Computed values

Calculations on INT2 on the aqueous-phase pathway for Si–N bond breaking by H3PO4 in the SiF3-NH2 cluster model of silicon nitride (3 further explicit waters, etchant at 1 mol/L, associative path; at this point: adduct) with B3LYP-D4/C-PCM yield a Si-N distance (bond to the leaving group) of 1.912 Å, a Si-O distance (new bond) of 1.665 Å and an angle between the new bond and the bond to the leaving group of 87 degrees.
Calculations on interstitial F in zinc-blende SiGe (F-43m) (an ordered alloy, in its lowest form at each charge) with DD-r2SCAN (remark: not checked against measurements) yield a relaxation volume (charge -1, Fermi level at the valence band top) of 6.3 Å³, a relaxation volume (charge -1, Fermi level at the conduction band bottom) of 9.0 Å³, a slope of the formation energy with tensile biaxial strain in the (001) plane (charge -1, Fermi level at the valence band top) of -45 meV/%, a slope of the formation energy with tensile strain under uniaxial stress along [110] (charge -1, Fermi level at the valence band top, minimum over orientations) of -31 meV/% and a slope of the formation energy with tensile strain under uniaxial stress along [110] (charge -1, Fermi level at the valence band top, maximum over orientations) of -12 meV/%.
Calculations on CH3C(C)CH* dissociation into CH3CC* and CH* on W(110) with rev-vdW-DF2 (remark: not checked against measurements) yield a reaction energy (each species adsorbed separately) of -1.24 eV.
Calculations on an interstitial As atom in diamond (C) (net charge +2, 1 unpaired e⁻, 1E20 defects/cc, free-carrier scattering omitted) with PBEsol (partly with r2SCAN force constants) + T-matrix and Boltzmann transport (remark: the same calculation in r2SCAN missed its lab check on dopants that give free carriers; leaves out scattering by the defect's spin or reorientation; from a small supercell, whose images affect the defect strongly) yield a lattice thermal conductivity at 200 K of 649 W/(m K), a lattice thermal conductivity at 400 K of 344 W/(m K) and a lattice thermal conductivity at 600 K of 313 W/(m K).
Calculations on an O atom (bonded to 4 In; to 3 In without the defect; 3.21 Å from the defect) at an O vacancy holding one H (charge +1; as H on metal; the missing O was bonded to 3 In and 1 Ga; nearest metals In at 2.1 Å, In at 2.4 Å, In at 2.5 Å, Ga at 3.2 Å and Ga at 3.4 Å) in amorphous In-Ga mixed oxide with a molar In-to-Ga ratio of 3:1 with r2SCAN meta-GGA (remark: not checked against measurements; a learned potential made the glass; includes a lasting rearrangement of the glass; without the cell's charged background, about 0.2 eV higher per unit of positive charge; with the core hole its sign may differ) yield an initial-state O 1s binding-energy shift (relative to its element's mean in the defect-free film) of 0.03 eV and an initial-state O 1s binding-energy shift (relative to the same atom without the defect) of 0.15 eV.
With r2SCAN on r2SCAN+rVV10 geometries, we obtain for a free-standing (011) film of 8 cation layers cut from polar orthorhombic (Pca21) HfO2 (polar axis c, bare, faces named by its polarization as cut) (remark: not checked against measurements; the film left that phase as it relaxed, and what it became depends on the search) an excess energy per surface area (mean of both faces, relative to the crystal) of 1.501 J/m², an energy relative to the bulk monoclinic (P21/c) phase of 496.6 meV per cation and a vacuum level at the polarization's positive face minus that at its negative face of 0.00 eV.
With r2SCAN meta-GGA, we obtain for an O atom (bonded to 2 Ga and 2 Zn; to 2 Ga and 1 Zn without the defect; 3.32 Å from the defect) at interstitial H (charge -1; as H on metal; nearest metals Zn at 1.6 Å, Ga at 2.0 Å, Zn at 3.0 Å, Zn at 3.1 Å and In at 3.2 Å) in low-density a-InGaZnO4 (ρ = 5.53 g/cm³) (remark: such values missed their lab check; a learned potential made the glass; usually not the lowest form at this charge) a quadrupole coupling C_Q of ¹⁷O of 4.34 MHz and a field-gradient asymmetry η of 0.14.
With r2SCAN meta-GGA, we obtain for substitutional tungsten (W_Ga) with additional hydrogen near the a-SiO2/a-InGaZnO4 heterointerface (6.1 Å into the a-InGaZnO4 from interface 1) (remark: one site in one model; one charge is only metastable; the glass itself may hold the carrier; the passivant doesn't stay bonded at the defect; includes a wider rearrangement of the stack; an unsure charge correction; the same calculation in HSE06 missed its lab check) a transition level above valence band of amorphous InGaZnO4 (+4/+3) of 1.63 eV and a transition level above valence band of amorphous InGaZnO4 (+3/+2) of 2.05 eV.
With RPBE, we obtain for the vacancy in ferrite (Fe) (remark: this method missed its lab check) a relaxation volume of -1.6 Å³, a slope of the formation energy with tensile biaxial strain in the (110) plane of 20 meV/% and a slope of the formation energy with tensile strain under uniaxial stress along [100] of 5 meV/%.
With r2SCAN+rVV10, we obtain for a C atom (in C5H7O2; bonded to 3 H and C; one of 2 alike) of reacted acetylacetone (enol) (split into C5H7O2 (on N and Si) and H (on N)) on clean β-Si3N4(0001) slab (coverage 0.67 × 10¹⁴ cm⁻²) (remark: the surface is metastable, as it has a lower form; other products may be lower) a bond length C-H of 1.09 Å, a bond length C-C of 1.52 Å and a height above the adsorbate-free surface's top heavy atom of 2.1 Å.
With r2SCAN+rVV10, we obtain for SiH3 adsorbed on the clean NiAl(110) surface (associative (non-dissociative) adsorption at 1.08 nm⁻²) a shortest bond from adsorbate Si to surface Ni of 2.27 Å, a shortest bond from adsorbate H to surface Ni of 1.59 Å and a largest change in Si-H bond length on adsorption of 0.191 Å.
Calculations on the sixth intermediate in the aqueous cleavage of the Si-N bond of Si(NHSiH3)2F-NHSiH3 (a cluster model of silicon nitride) by water (helped by H2SO4) (3 further explicit waters, etchant at 1 mol/L, its parts already together, associative path; at this point: adduct) with ωB97M-V/SMD//B3LYP-D4 yield a Si-N Wiberg bond order (bond to the leaving group) of 0.83, an intrinsic atomic orbital charge on the central Si of 1.81 e, an intrinsic atomic orbital charge on the leaving N of -1.17 e and a Si-O Wiberg bond order (new bond) of 0.69.